Computed values

orthorhombic Sr2AlVO5 (Ima2), at 300 kelvin by r2SCAN+U => frequency below which heat is carried in 100 nm grains (50%) 76 cm-1, frequency below which heat is carried in 100 nm grains (90%) 388 cm-1
CaSnIrO6 (P-31c), at 600 K by DFT (r2SCAN) => frequency below which heat is carried (50%) 67 cm-1, frequency below which heat is carried (90%) 156 cm-1
Gd6MoO12 (R-3), at 300 K by DFT (r2SCAN) => frequency below which heat is carried (50%) 45 cm-1, frequency below which heat is carried (90%) 139 cm-1
monoclinic Ba2SnOF6 (Cc) by DFT (r2SCAN) (remark: signs depend on the cell's orientation) => piezoelectric strain coefficient (d31) -1.0 pC/N, piezoelectric strain coefficient (d32) -1.2 pC/N, piezoelectric strain coefficient (d33) 0.6 pC/N, piezoelectric strain coefficient (d35) -2.8 pC/N
tetragonal BaGaAlSe4 (P4/nbm), at 600 kelvin by r2SCAN+rVV10 => median speed (heat carriers along the worst direction) 1.2 km/s, median lifetime (heat carriers along the worst direction) 7.8 ps
monoclinic Bi5CuS8 (C2), at 300 kelvin by DFT (r2SCAN) => lattice thermal conductivity (a) 1.1 W/(m K), lattice thermal conductivity (b) 1.8 W/(m K), lattice thermal conductivity (c) 0.83 W/(m K)
monoclinic Bi2ZnF8 (C2/m), p-type conduction by r2SCAN + SOC => Seebeck coefficient at 600 K (doping 1e+18 per cm³) 730 μV/K, Seebeck coefficient at 600 K (doping 1e+19 per cm³) 532 μV/K, Seebeck coefficient at 600 K (doping 1e+20 per cm³) 336 μV/K, Seebeck coefficient at 600 K (doping 1e+21 per cm³) 156 μV/K
BiScO4 (P2/c) by DFT (r2SCAN) => isochoric specific heat at 298 K 0.365 J/(g K)
triclinic ZnIn2TeSe3 (P1) by r2SCAN+rVV10 and r2SCAN (remark: signs depend on the cell's orientation) => piezoelectric stress coefficient (e11) 0.03 C/m², piezoelectric stress coefficient (e12) 0.01 C/m², piezoelectric stress coefficient (e13) 0.00 C/m², piezoelectric stress coefficient (e14) -0.15 C/m², piezoelectric stress coefficient (e15) 0.03 C/m², piezoelectric stress coefficient (e16) 0.01 C/m²
half-Heusler ScNiBi by DFT (r2SCAN) => mean phonon frequency 161 cm-1, Debye temperature of the mean phonon frequency 309 K, widest phonon gap 44 cm-1, zero point energy 29.9 meV/atom, isochoric specific heat at 298 K 0.226 J/(g K)
orthorhombic ZnBeTe2 (Pmc2_1) by r2SCAN and r2SCAN+rVV10 => highest polar longitudinal frequency 485 cm-1
tetragonal CaGa2Al2 (I4/mmm) by DFT (r2SCAN) => vibrational free energy (50 K) 34 meV/atom, vibrational free energy (100 K) 31 meV/atom, vibrational free energy (200 K) 14 meV/atom, vibrational free energy (298 K) -14 meV/atom, vibrational free energy (600 K) -141 meV/atom, vibrational free energy (1000 K) -369 meV/atom
rhombohedral lithium tungsten oxide (Li2WO4) (R-3), at 300 kelvin by DFT (r2SCAN) => lattice thermal conductivity 3.3 W/(m K), isotopically pure lattice thermal conductivity 3.4 W/(m K), lattice thermal conductivity in 100 nm grains 2.2 W/(m K), lattice thermal diffusivity 1.5 mm²/s, isochoric heat capacity 2.21 MJ/(m³ K), heat capacity weighted anharmonic linewidth percent of frequency 2.2
LiGaGeO4 (R-3) by DFT (r2SCAN) => vibrational free energy (50 K) 77 meV/atom, vibrational free energy (100 K) 76 meV/atom, vibrational free energy (200 K) 68 meV/atom, vibrational free energy (298 K) 53 meV/atom, vibrational free energy (600 K) -25 meV/atom, vibrational free energy (1000 K) -183 meV/atom
BaIrIn2 (Cmcm) by DFT (r2SCAN) => plasma energy (a) 4.2 eV, plasma energy (b) 2.6 eV, plasma energy (c) 4.0 eV
CaO (P63/mmc), at 600 K by DFT (r2SCAN) => cubic forces at classical thermal displacements percent of harmonic 20, four phonon percent of heat carrying phonons scattering 17, tunnelling percent of conductivity 14
monoclinic BaSi(PO4)2 (C2/m), p-type conduction by HSE06 + SOC => Seebeck coefficient at 600 K (doping 1e+18 per cm³) 752 μV/K, Seebeck coefficient at 600 K (doping 1e+19 per cm³) 554 μV/K, Seebeck coefficient at 600 K (doping 1e+20 per cm³) 356 μV/K, Seebeck coefficient at 600 K (doping 1e+21 per cm³) 159 μV/K
rhombohedral Al8C3N4 (R-3m) by DFT (r2SCAN) => mean linear thermal expansion (200 K) 2.7 ppm/K, mean linear thermal expansion (300 K) 4.3 ppm/K, mean linear thermal expansion (400 K) 5.3 ppm/K, mean linear thermal expansion (500 K) 5.9 ppm/K, mean linear thermal expansion (700 K) 6.5 ppm/K, mean linear thermal expansion (1000 K) 6.9 ppm/K
YMgGaS4 (Imma), at 600 K by DFT (r2SCAN) => cubic forces at classical thermal displacements percent of harmonic 28, four phonon percent of heat carrying phonons scattering 12, tunnelling percent of conductivity 13
MgSe (P63/m), at 300 K by r2SCAN+rVV10 => lattice thermal conductivity (a) 2.8 W/(m K), lattice thermal conductivity (b) 2.8 W/(m K), lattice thermal conductivity (c) 6.8 W/(m K)
tetragonal BaLaCrO4 (I4mm), at 300 kelvin by r2SCAN+U => lattice thermal conductivity 4.0 W/(m K), isotopically pure lattice thermal conductivity 4.0 W/(m K), lattice thermal conductivity in 100 nm grains 2.8 W/(m K), lattice thermal diffusivity 1.7 mm²/s, isochoric heat capacity 2.43 MJ/(m³ K), heat capacity weighted anharmonic linewidth percent of frequency 3.7
Al2(Se2O5)(SeO3)2 (Pc) by DFT (r2SCAN) => rms displacement at 298 K (O, a) 0.100 Å, rms displacement at 298 K (O, b) 0.098 Å, rms displacement at 298 K (O, c) 0.095 Å
K2ZnP2O7 (P42/mnm), at 300 K by DFT (r2SCAN) => frequency below which heat is carried in 100 nm grains (50%) 48 cm-1, frequency below which heat is carried in 100 nm grains (90%) 212 cm-1
orthorhombic ordered CdTe0.75S0.25 (Pmn2_1), at 300 kelvin by r2SCAN+rVV10 => lattice thermal conductivity (a) 2.7 W/(m K), lattice thermal conductivity (b) 2.6 W/(m K), lattice thermal conductivity (c) 3.1 W/(m K)